Simulation summary

- solid Al(C4H10NO)(tBu)2 (C4H10NO has SMILES CNCCC[O-]), molecular crystal, space group Pbcn, 8 formula units per primitive cell, hypothetical packing copied from the Ga analogue: PBE0-D4//rev-vdW-DF2 (remark: the same calculation in rev-vdW-DF2 missed its lab check on differences between like compounds) static sublimation energy without vibrational contributions 100.9 kJ mol⁻¹, approximate solid-to-gas enthalpy change at 298 K (static energy change − 2RT) 95.9 kJ mol⁻¹, change in D4 dispersion energy on sublimation (static, gas minus crystal) 90.5 kJ mol⁻¹
- amorphous Si3N4 with 4.3 NH2 and 4.3 NH per nm², etch step (*N)2(*NH)SiF + HF(g) + H2O(g) → (*N)(*NH)SiF2 + *NH + H2O(g) (HF breaking the Si-N back bond (to *N), with H2O as the proton's relay), at the Si that starts bonded to F at 1.61, N at 1.70, N at 1.78 and N at 1.82 Å, whose 1.78 Å bond breaks, 1.16 nm² cell: RPBE//r2SCAN+rVV10 (remark: not checked against measurements; a better way to the gas may need less; its edge-sharing tetrahedra may be unusually reactive; one patch of a glass that a learned potential made; one site of one small amorphous model; the surface is metastable, as it has a lower form) energy required to desorb the volatile reaction product 0.23 eV
- GaP (gallium monophosphide), O replacing P (O_P), charge -1, atom: Ga with 1 O at 2.07 Å, 2 P at 2.47 Å and 1 Ga at 2.65 Å, 2.1 Å from the defect: r2SCAN ΔSCF (remark: such values missed their lab check, which had only other elements) Ga 2p XPS chemical shift relative to the defect-free host -0.47 eV, initial-state contribution to the Ga 2p core-level shift relative to the perfect crystal -0.52 eV, final-state relaxation contribution to the Ga 2p BE shift from the perfect-lattice value 0.05 eV
- B-substituted wurtzite AlN (16.7% cation-site substitution), (0001) film at -3% biaxial strain, one quasi-random Al40B8N48 cell: r2SCAN+rVV10 (remark: not checked against measurements) lattice constant a 2.928 Å, c-axis lattice parameter 4.941 Å
- adsorbed SiH₃SiHSiH₃ on the Si-terminated (011) facet of IrSi (axes chosen so that b < a < c): optB88-vdW//rev-vdW-DF2 (remark: the same calculation in rev-vdW-DF2 missed its lab check; an adsorbate has partly split; some starts fell apart, so it may be short-lived) formation energy (reference species: SiH₄(g), H₂(g)) -1.96 eV
- amorphous phase of In-Ga-Zn-O with 2:2:1 cation stoichiometry, O atom (of a hydroxyl; neighbours Ga at 1.93 Å (which has 4 O), Zn at 2.05 Å (4 O), In at 2.24 Å (6 O); H at 0.980 Å; 0.98 Å from the defect) at interstitial H (charge +1; as a hydroxyl; nearest metals Ga at 2.4 Å, Zn at 2.6 Å, In at 2.7 Å, Ga at 2.8 Å and In at 2.9 Å): DFT-r2SCAN (remark: such values missed their lab check; a learned potential made the glass) ¹⁷O quadrupolar coupling constant C_Q -5.01 MHz, asymmetry parameter η of the electric field gradient tensor 0.33
- InGaZnO₄ (indium gallium zinc oxide) in P2/m, Cr replacing Ga (Cr_Ga), Ga and Zn ordered in rows, charge +2, spin 1/2, about Cs symmetry, nucleus: In with 6 O at 2.13 to 2.27 Å, 3.61 Å from the atom with the most spin, mean of 2 alike: r2SCAN on HSE06 geometries (remark: the sign means little, as η is near 1) ¹¹⁵In nuclear quadrupole coupling constant 150 MHz
- ionizing electron–SiF(NH₂) collision producing SiF + NH₂⁺ + 2e in the gas phase: r2SCAN-D4//ωB97X-D3(BJ) (remark: not checked against measurements) thermodynamic threshold (T = 0 K) 15.55 eV
- the gas-phase reaction MoHCp(CO)3 → MoHCp(CO)2 + CO: RPBE//PBE0-D3(BJ) (remark: the same calculation in ωB97M-V missed its lab check; a ground state's spin is unsure) reaction enthalpy ΔrH at T = 298 K 198.6 kJ mol⁻¹
- gas-phase reaction Ru(OAc)2 → Ru(OAc) + OAc: a collision-limit estimate on ωB97M(2)//PBE0-D3(BJ) (remark: not checked against measurements) log₁₀ of the upper-bound high-pressure-limit rate coefficient in s⁻¹ at 200 °C -31.0, log₁₀ of the upper-bound high-pressure-limit rate coefficient in s⁻¹ at 300 °C -22.0, log₁₀ of the upper-bound high-pressure-limit rate coefficient in s⁻¹ at 400 °C -15.7
- BuOH adsorbed on amorphous SiO2 with 4.1 OH per nm², coverage 0.69 per nm², intact: HSE06-D3//r2SCAN+rVV10 (remark: the same calculation in r2SCAN+rVV10 missed its lab check; one small patch, and a learned potential made the glass; the surface is metastable, as it has a lower form) Ead (negative values indicate attraction to the surface) -1.23 eV
- unsupported 8-cation-layer (011) slab cleaved from ferroelectric o-Hf₀.₅Zr₀.₅O₂ (Pca21), polar axis c, Hf and Zr in alternate planes, with 1 × (O replaced by N on the positive face and H⁺ added on the negative face) per 37 Å² cell: r2SCAN+rVV10 (remark: not checked against measurements) ⟨q_Bader⟩ of cations in cation layer 7 (numbered from the surface that P points to) 2.68 e, ⟨q_Bader⟩ of cations in cation layer 8 (numbered from the surface that P points to) 2.62 e